Simulation summary

formula & space group & case & functional & remark & result \\
\hline
beta-Si$_{3}$N$_{4}$ & - & Ge$_{Si}$-Mg$_{Si}$, charge -1, spin 1/2, about Cs symmetry, nucleus: Si with 4 N at 1.73 to 1.74 Å, 3.31 Å from the atom with the most spin, mean of 2 alike & PBEsol on HSE06 geometries & - & Voronoi spin population of the atom 0.001 electrons \\
H2 adsorbed on Si(110), with one H on each top Si atom & - & coverage 0.80 per nm², intact & ωB97M-V//r²SCAN+rVV10 & not checked against measurements & binding energy to the surface (negative if bound) -0.05 eV \\
initially bare tetragonal SrTiO3(001), SrO-ended, after replacing 14.9 O per nm² by S & - & reaction O(surface) + 1/2 S2(g) → S(surface) + 1/2 O2(g), 1.21 nm² cell & r²SCAN+rVV10 & not checked against measurements; a rebuilt layer, which a real surface needn't reach; the slab may be too thin & integral reaction energy at this coverage, averaged from zero coverage 2.03 eV \\
gaseous Pt(allyl)2 & - & name: bis(allyl)platinum & G0W0@ωB97X-D3(BJ)//ωB97X-D3(BJ) & not checked against measurements & ionization energy of occupied level 13, counted from the highest, degenerate levels grouped 18.6 eV; ionization energy of occupied level 14, counted from the highest, degenerate levels grouped 21.7 eV; ionization energy of occupied level 15, counted from the highest, degenerate levels grouped 25.3 eV \\
amorphous InGaO_x (In/Ga = 1/5) & - & Ga atom (bonded to 4 O; 2.98 Å from the defect) at an O vacancy with two H 4.0 and 5.8 Å away (charge +2; as one H on metal and a hydroxyl; the missing O was bonded to 3 Ga; the metals nearest to the vacant site are Ga at 2.1 Å, Ga at 2.2 Å, Ga at 2.6 Å, Ga at 2.8 Å and Ga at 3.0 Å) & HSE06 on r²SCAN geometries & such values missed their lab check; a learned potential made the glass; includes a lasting rearrangement of the glass; the sign means little, as η is near 1 & ⁷¹Ga quadrupole coupling C_Q (eQV_zz/h) -19.5 MHz \\
monoclinic HfO2 & P21/c & Nb on Hf's site next to interstitial H, in its lowest form at each charge & DD-r²SCAN & not checked against measurements & algebraically smallest eigenvalue of P$_{ij}$, the elastic dipole tensor, in the 0 charge state (positive if the crystal expands) -3.8 eV; P$_{2}$ (q = 0), elastic dipole tensor eigenvalue with P$_{1}$ ≤ P$_{2}$ ≤ P$_{3}$ (positive for expansion) -1.5 eV; P$_{1}$ in the 0 charge state (elastic dipole principal values ordered P$_{1}$ ≥ P$_{2}$ ≥ P$_{3}$, positive for dilatation of the crystal) 0.7 eV \\
amorphous In-Ga-Zn oxide (In:Ga:Zn = 2:3:1) & - & Ga atom (bonded to 5 O at 1.87 to 2.11 Å), defect-free, quenched sample 8 & LAK on r²SCAN geometries & such values missed their lab check; a learned potential made the glass & ⁷¹Ga quadrupole coupling C_Q (eQV_zz/h) -18.1 MHz \\
α-cristobalite SiO2(101) with 4.9 single silanols per nm² & - & band of the skeletal bend at C bonded to three C and Ru (mixed with the symmetric Ru-C stretch of C bonded to three C and Ru; C-C stretch of CH3 bonded to C; the 2nd highest in wavenumber of 4 such; one mode per cell) at the reacting site after the step O-H* + Ru(EtCp)(dmpd) → O-Ru(dmpd)* + EtCpH (dmpd = 2,4-dimethylpentadienyl), 1.6 nm² cell & r²SCAN+rVV10 & such values missed their lab check in r2SCAN+rVV10; the product may have lower forms & ν̃_harm 616 1/cm; vibrational wavenumber in the harmonic approximation with hydrogen exchanged for deuterium 551 1/cm \\
pristine p(2×2)-reconstructed Ge(100) with buckled dimers & - & Si atom (in SiH3; bonded to 3 H, and to Ge of the surface) of reacted SiH3Cl (split into SiH3 (on Ge) and Cl (on Ge)), coverage 0.78 per nm² & HSE06 ΔSCF on r²SCAN+rVV10 geometries & its lab check passed, but had no case like this; other products may be lower & binding energy E$_{b}$ of the silicon 2p3/2 level with respect to the vacuum level of the surface without adsorbates (calibrated to one measured line) 104.88 eV \\
Ta2N & P-31m & Ir migration by the vacancy mechanism, on Ta's site, paired with a vacancy of Ta & r2SCAN & not checked against measurements & impurity–vacancy binding energy (positive if attractive) 0.33 eV \\
GaF$_{3}$(01$\bar{1}$2) at its fivefold site & - & ligand transfer F* + AlH(CH3)2 → H* + AlF(CH3)2, which hands H to a top Ga atom (originally bonded to 5 F), 2.01 nm² cell & r²SCAN+rVV10 & the saddle covers only a later part of the step; the saddle may be that of another motion & net Bader charge on the reacting Ga atom at the saddle point 1.89 e; net Bader charge on the reacting F atom at the saddle point -0.78 e; net Bader charge on the reacting Al atom at the saddle point 2.47 e; net Bader charge on the reacting H atom at the saddle point -0.32 e \\
zincite (ZnO) & - & point defect P$_{O}$, net spin 1 μB at charge +2 and 0 μB at charge +1 & HSE06 & one charge is never the lowest (negative U); from an extrapolated curve; such barriers missed their lab check, and real ones can be far lower & height of the crossing point above the initial-state minimum in the configuration coordinate diagram, hole capture at q = +1 0.03 eV \\